DFT results

When arsenic incorporated on the selenium sublattice in Ta₂Pt₃Se₈ (#55) (on the 4g position, fractional coordinates 0.03, 0.84, 0) is calculated with r2SCAN with HSE06 band edges, the no-phonon line energy for hole trapping by the defect in charge state -1 is 0.58 eV, the relaxation energy for hole capture in charge state -1 is 0.09 eV, the emission peak energy for radiative hole capture in charge state -1 is 0.50 eV and the full width at half maximum of the emission band at 300 K for hole capture at charge -1 is 0.16 eV.

When F vacancy in alpha-CaAlF5 (C2/c) (site 8f at 0.22 0.02 0.61) is calculated with r2SCAN with HSE06 band edges, the full width at half maximum of the emission band at 300 K for hole capture at charge 0 is 0.98 eV.

When the (4 0 1̄) surface of monoclinic VTe₂ (#12) (Te termination above Te, V, Te and V) is calculated with r2SCAN+rVV10, the mean of the two principal surface stresses (tension positive) is 0.2 N/m.

When a complex of tin incorporated on the zinc sublattice and gallium incorporated on the zinc sublattice in wurtzite ZnO is calculated with r²SCAN, the metastable (3+/2+) triple donor level above the valence band is 1.00 eV and the metastable (2+/+) double donor level above the valence band is 1.04 eV.

When Ge vacancy in pyrite-type GeN2 (Pa-3) is calculated with HSE, the (2-/3-) triple acceptor level above the valence band is 1.25 eV, the (2-/3-) triple acceptor level below the conduction band is 2.61 eV, the (3-/4-) transition level above the valence band is 1.49 eV and the (3-/4-) transition level below the conduction band is 2.37 eV.

When the (1 0 1) surface of CuGaSeS (#24) (Cu termination above S, from the bulk band edges) is calculated with r²SCAN, the IP is 5.15 eV.

We ran r²SCAN on the (0 1 0) surface of Zr₃AlN (#63) (a half layer of Al termination above 2 Zr) and found that its mean of the two principal surface stresses (tension positive) is 2.6 N/m.

We ran r²SCAN on Zr at infinite dilution in Sr₂CuMnO₃S (#129) (remark: it replaces Mn; with a chemical potential of -2.03 eV for the replaced atom) and found that its heat of solution with respect to the pure elemental solute is -6.07 eV.

When magnesium incorporated on the indium sublattice in Ag₂ScInO₄ (#164) (equilibrated with the crystal's decomposition phases) is calculated with r2SCAN with HSE06 band edges (remark: further charges may be stable), the formation energy at the VBM for charge state -1 is 1.40 eV.

We ran HSE on the (1 1 0) surface of CdZn₃Se₄ (#215) (Se termination above 2 Zn, from the bulk band edges) and found that its electron affinity (EA) is 4.23 eV.

We ran r2SCAN+rVV10 with HSE06 band edges on Mg on In's site in AgInTeS (Cc) (in the growth that favours it most) and found that its formation energy at the VBM for charge state 0 is 1.46 eV and its formation energy at the VBM for charge state -1 is 1.50 eV.

We ran r2SCAN+rVV10 with HSE06 band edges on a vacant selenium site in Bi₄(P₂Se₆)₃ (#2) (2i, frac. coords. 0.17 0.78 0.3, growth conditions minimizing the defect's E_form) (remark: further charges may be stable) and found that its formation energy at the VBM for charge state 0 is 0.46 eV.

When the (1 0 0) surface of YMnGe (#62) (Y termination above Mn) is calculated with r²SCAN, the vacuum work function is 2.66 eV.

When a configurationally random alloy of LuNbₓTa₁₋ₓO₄ (x = 0.1) (#15) is calculated with r²SCAN, the mean separation between nearest-neighbor niobium and oxygen atoms is 1.89 Å and the mean separation between nearest-neighbor tantalum and oxygen atoms is 1.90 Å.

We ran r2SCAN with HSE06 band edges on Cs₂PtC₂ (#164) and found that its p-type doping limit above the VBM is 0.22 eV and its n-type doping limit below the CBM is -0.45 eV.

We ran r2SCAN with HSE06 band edges on interstitial oxygen in CsNO₂ (#152) (equilibrated with the crystal's decomposition phases) and found that its formation energy at the VBM for charge state 0 is 2.40 eV and its formation energy at the VBM for charge state -2 is 8.53 eV.

We ran r²SCAN on the (0 1 2) surface of K₂(OH)Br (#11) (H (out of KHBr) termination above O, K, KBr (out of KHBr) and KHBr) and found that its vertical relaxation of surface hydrogen (negative towards the centre of the slab) is 0.18 Å.

We ran r2SCAN with HSE06 band edges on aluminum incorporated on the hafnium sublattice in Hf₂N₂S (#164) (in the growth regime where the defect forms most readily) and found that its formation energy at the VBM for charge state 0 is 2.64 eV and its formation energy at the VBM for charge state -1 is 2.65 eV.

When chromium incorporated on the aluminum sublattice in CdAlSbTe (#160) is calculated with r2SCAN+rVV10 with HSE06 band edges, the N_unpaired (q = +1) is 2, the N_unpaired (q = 0) is 3, the N_unpaired (q = -1) is 4 and the N_unpaired (q = -2) is 5.

We ran r2SCAN+U on Cr₇(PO₄)₆ (#2) and found that its cell volume per atom is 10.9 Å^3/atom.

When the (1 0 0) surface of Ni₃Sn₄ (#12) (a half layer of Ni termination above Sn) is calculated with r²SCAN, the surface formation energy is 1.15 J/m^2.

We ran r²SCAN on the (1 0 0) surface of CaMgAg (#62) (Ag termination above Mg) and found that its surface formation energy is 0.87 J/m^2.

When interstitial Ga in CaGa2O4 (P21/c) is calculated with r2SCAN with HSE06 band edges (remark: further charges may be stable), the (3+/+) transition level above the valence band is 2.95 eV and the (3+/+) transition level below the conduction band is 1.93 eV.

When the (1 1 0) surface of Ba₃CoRu₂O₉ (#63) (a half layer of Ba₂Co₂ termination above O) is calculated with r2SCAN+U, the vertical relaxation of surface barium (negative towards the centre of the slab) is -0.13 Å and the vertical relaxation of surface cobalt (negative towards the centre of the slab) is -0.56 Å.

We ran HSE on Si on La's site next to interstitial O in hexagonal La2O3 (P-3m1) and found that its binding energy Eb for Si_La[+] + Oᵢ[+] → (Si_La–Oᵢ)[2+] (energy released on pairing) is 0.32 eV, its binding energy Eb for Si_La[+] + Oᵢ[0] → (Si_La–Oᵢ)[+] (energy released on pairing) is -0.20 eV and its binding energy Eb for Si_La[+] + Oᵢ[2-] → (Si_La–Oᵢ)[-] (energy released on pairing) is 1.04 eV.

We ran r²SCAN on the (101) surface of zircon-type LuVO4 (I41/amd) (ending in Lu over 2 O) and found that its surface formation energy is 1.06 J/m^2.

When the (101) surface of MnFeAl2 (I4/mmm) (ending in Mn over Al and, on the other side, ending in Al over Fe) is calculated with r²SCAN, the average surface energy is 2.08 J/m^2 and the mean tensile surface stress averaged over in-plane directions is 2.0 N/m.

We ran r2SCAN with HSE06 band edges on a vacant barium site in Ba₂Sc₂(B₂O₅)(BO₃)₂ (#15) (remark: further charges may be stable) and found that its (-/2-) double acceptor level above the valence band is 1.61 eV and its (-/2-) double acceptor level below the conduction band is 3.71 eV.

When magnesium incorporated on the yttrium sublattice in orthorhombic perovskite YCoO₃ (equilibrated with the crystal's decomposition phases) is calculated with r2SCAN with HSE06 band edges (remark: further charges may be stable), the formation energy for EF in the middle of the band gap is 1.72 eV.

We ran r2SCAN+rVV10 with HSE06 band edges on Mg₂HgSe₃ (#9) and found that its p-type doping limit above the VBM is 0.33 eV and its n-type doping limit below the CBM is -0.06 eV.

We ran r²SCAN on the (0 0 1) surface of Ti₄O₅ (#87) (Ti₄O₅ termination above Ti₄O₅) and found that its vertical relaxation of surface titanium (negative towards the centre of the slab) is -0.15 Å and its vertical relaxation of surface oxygen (negative towards the centre of the slab) is 0.10 Å.

We ran r2SCAN+rVV10 on a neutral vacant lanthanum site in LaPdSb₂ (#129) (μ_La at the La-rich limit) and found that its defect formation energy (no ionic relaxation) is 4.84 eV and its change in total magnetic moment is 0.0 Bohr magnetons.